Computed values

According to SevenNet-l3i5 (machine-learned potential), K<sub>5</sub>InO<sub>2</sub>S in P4/mmm has a shear modulus (Hill average) of 14.76 GPa, a Young's modulus (Hill average) of 37.73 GPa, an elastic constant C11 of 47.16 GPa, an elastic constant C12 of 9.47 GPa, an elastic constant C13 of 18.49 GPa and an elastic constant C33 of 80.41 GPa.
According to HSE06, Ag2In in Immm (remark: doubtful) has a mean Fermi velocity of 12.34 10⁵ m/s.
According to PBEsol+DMFT, NiCu<sub>3</sub>In<sub>2</sub> in P-3m1 (+2.4% biaxial strain in the (10-10) plane) has a largest lasting moment of a d shell in the paramagnet of 0.041 μB, a largest instantaneous moment of a d shell of 0.934 μB and a mass enhancement of the quasiparticles of 1.130.
According to HSE06, Hf2SiN in P63/mmc (remark: without LO-TO splitting) has a highest zone-center phonon of 535 cm-1.